First-principles data

compound & system & theory & remark & out-of-plane polar cation–anion displacement in cation layer 7 [Å] & out-of-plane polar cation–anion displacement in cation layer 8 [Å] \\
\hline
short-circuited Mo(110)/wurtzite Al$_{0.67}$Sc$_{0.33}$N(0001)/Mo(110) capacitor & 8 cation planes thick, ordered alloy with zigzag chains of the rarer cation, bcc Mo strained to fit the film, abrupt single-domain model, with Nb in place of the metal of the electrode's first plane at its top interface, polarized away from the top interface, planes counted from the interface that the polarization points away from & r²SCAN+rVV10 & not checked against measurements & 0.53 & 0.56 \\
TiN/Al$_{0.67}$Sc$_{0.33}$N/TiN stack in short circuit ((0001)-oriented wurtzite film, Ti-terminated (111) electrodes) & 8 cation planes thick, ordered alloy with zigzag chains of the rarer cation, rock-salt TiN strained to fit the film, single domain, with Y in place of all the outermost cations at its top interface, polarized away from the top interface, planes counted from the interface that the polarization points away from & r²SCAN+rVV10 & not checked against measurements; the electrode is strained by up to 5.6% & 0.56 & 0.60 \\
short-circuited WN/wz-Ga$_{0.67}$Sc$_{0.33}$N/WN heterostructure (W-terminated electrodes, all layers (0001)-oriented) & 8 cation planes thick, ordered alloy with zigzag chains of the rarer cation, NiAs-type WN strained to fit the film, single domain, planes counted from the interface that the polarization points away from & r²SCAN+rVV10 & not checked against measurements; an interface reacted & 0.63 & -1.42 \\
RuO$_2$/AlN/RuO$_2$ stack in short circuit ((0001)-oriented wurtzite film, O-terminated (101) electrodes) & 8 cation planes thick, rutile RuO2 strained to fit the film, single domain, polarized from bottom to top, with one N vacancy in the outermost layer at the top interface, one per 50 Å², neutral cell, planes counted from the interface that the polarization points away from & r²SCAN+rVV10 & not checked against measurements; an electrode reconstructed & 0.56 & 0.58 \\